Ta2CB [P-3m1] was studied in DFT (PBEsol), where its mass density equals 13.14 g/cc, its average nearest-neighbour interatomic distance equals 2.292 Å, its a-axis length equals 3.149 Å, its c lattice constant equals 11.32 Å and its mean B-site bond distance (CN = 6) equals 2.331 Å.
Within DFT (PBEsol), Zr2TiZn [P4/mmm] is found to have a mass density of 6.524 g/cc, an average nearest-neighbour interatomic distance of 2.947 Å, an a-axis length of 3.034 Å, a c lattice constant of 8.174 Å and a mean Zn-site bond distance (CN = 12) of 2.965 Å.